Simulation summary

formula & system & functional & remark & result \\
\hline
clean Ge(111)-(2×2) with adatoms & reaction BH3(g) → BH2* + H* (dissociative adsorption; BH2 goes to the Ge rest atom and H to the Ge adatom) at an adatom and the nearest rest atom (bare Ge and bare Ge), surface supercell of 1.66 nm² & RPBE//r2SCAN+rVV10 & not checked against measurements; other bonds change too & reaction energy with the separated reactants as the zero of energy, to the product -0.08 eV \\
dehydrated amorphous SiO$_{2}$ with 1.4 free OH groups per nm² and strained, exposed Si atoms & reaction Si3H8 → SiH2(SiH3)* + SiH3* (opening one of the surface's Si-O bonds), supercell area of 1.45 nm² & HSE06-D3(BJ)//r2SCAN+rVV10 & not checked against measurements; one patch of a glass that a learned potential made; the slab has a lower form & reaction energy with the products still adsorbed, referenced to the separated reactants -1.42 eV \\